TaWO4 in Cmmm, (010) surface, 10.7 Å film by GGA-PBE -> work function 4.6 eV
rock-salt ZrN in Fm-3m, (001) surface, 9.2 Å film by RPBE -> work function 1.8 eV; vs measured: ZrN (Fm-3m): work function = 3.9 eV